Calculated properties

1. BaZrTeO6 [P312]: r2SCAN+rVV10 formation enthalpy -2.6 eV per atom
2. ThMn2Si2 [#139]: r2SCAN meta-GGA formation enthalpy -0.6 eV per atom
3. K2SeO3 [#147]: r2SCAN+rVV10 formation enthalpy -1.6 eV per atom [experiment: K2SeO3 (phase not stated): formation enthalpy = -979.5 kJ/mol (298 K)]
4. Li4MgSi [#164]: r2SCAN meta-GGA formation enthalpy -0.2 eV per atom
5. KLi3SiO4 [I4/m]: r2SCAN meta-GGA formation enthalpy -2.5 eV per atom
6. SrMg2(PO4)2 [#14]: HSE06 hybrid DFT formation enthalpy -2.8 eV per atom
7. Sr2AlGe3 [Pnma]: DFT (PBEsol) formation enthalpy -0.5 eV per atom
8. Ag2Hf(PO4)2 [#147]: r2SCANh formation enthalpy -2.3 eV per atom
9. TiCo2B4 [#71]: r2SCAN meta-GGA formation enthalpy -0.6 eV per atom
10. CrTi15N8 [Imm2]: r2SCAN meta-GGA formation enthalpy -1.4 eV per atom
11. TlI7 [#2]: r2SCAN+rVV10 formation enthalpy -0.2 eV per atom
12. Zr4TlC3 [#194]: r2SCAN meta-GGA formation enthalpy -0.9 eV per atom
13. Gd5Y3O12 [#24]: r2SCAN meta-GGA formation enthalpy -3.8 eV per atom
14. Fe3AuN [Pm-3m]: r2SCAN meta-GGA formation enthalpy -0.1 eV per atom
15. CuGeAsTe [#31]: r2SCAN meta-GGA formation enthalpy -0.1 eV per atom
16. double perovskite Nd2MgTiO6: r2SCAN meta-GGA formation enthalpy -3.5 eV per atom